DFT results

thortveitite (Sc2Si2O7) (space group C2/m, no. 12), scandium-site lead, 16.7% Pb-doped by r2SCAN -> lattice constant a 6.617 Å, lattice constant b 8.596 Å, lattice constant c 4.694 Å, mean distance from the doped site to its 6 nearest neighbours 2.376 Å, change in volume per atom 2.465 %
MoNb2Ta2P5 (space group P-6m2, no. 187), neutral tantalum interstitial, 30-atom supercell by PBEsol -> density of states within about 0.4 eV of the Fermi level 0.383 states/eV per atom